formula, case, method, remark, "log10 of the net rate per site in s⁻¹ at 150 °C, ignoring competing reactions", "log10 of the net rate per site in s⁻¹ at 250 °C, ignoring competing reactions", "log10 of the net rate per site in s⁻¹ at 350 °C, ignoring competing reactions"
a-SiO2 with an OH site density of 4.1 sites/nm², "reaction O-H* + Mo(NtBu)2(NMe2)2 → O-Mo(NtBu)2(NMe2)* + HNMe2 (Mo(NtBu)2(NMe2)2 = bis(tert-butylimido)bis(dimethylamido)molybdenum) at a full inhibitor layer of bis(dimethylamino)dimethylsilane (bound by SiMe2(NMe2)2 + H* → SiC4H12N* + C2H7N; 2.1 per nm²), less one molecule per cell,, 1.45 nm² cell, gas at 10 Pa", transition-state theory on r²SCAN+rVV10, "not checked against measurements; from a constrained structure, not a true saddle; one patch of a glass that a learned potential made; the reference layer relaxed to a lower form; the slab has a lower form; with estimated vibrations", -2.7, -3.7, -4.4